## gas-phase reaction Zr(vinyl)Cl3 → ZrCl3 + vinyl
PBE0-D3(BJ) results
Zr-C bond distance to the departing ligand in the reactant complex: 2.143 Å
total Mayer-Wiberg bond order to the leaving ligand: 0.87
relaxed stretching force constant of the bond being broken: 245 N/m
Bader charge of the leaving ligand in the reactant: -0.45 e
non-ZPE-corrected dissociation energy to fragments in their unrelaxed geometries: 372 kJ/mol

## amorphous phase of In-Ga-Zn-O with 1:1:2 cation stoichiometry, O atom (bonded to 2 In and 2 Zn; 2.89 Å from the defect) at interstitial H (charge -1; as a hydroxyl; nearest metals Zn at 2.3 Å, Zn at 2.5 Å, Zn at 2.6 Å, In at 2.9 Å and Zn at 2.9 Å)
r2SCAN meta-GGA results
remark: such values missed their lab check; a learned potential made the glass; it may ionize in a larger cell; metals trap two of the electrons, and in HSE06 such forms are almost never as stable as charge +1; includes a lasting rearrangement of the glass
nuclear quadrupole coupling constant C_Q of ¹⁷O: -2.01 MHz
asymmetry ηQ of the quadrupole coupling tensor: 0.71